First-principles data

DFT-HSE06 run on MgO₆V₃ (P1) finished: magnitude of the largest V magnetic moment within atomic spheres = 1.46 μB